Simulation summary

Within HSE06, CdHg2Zn2Te5 [I-4m2] is found to have an energy of formation of -0.47 eV/atom.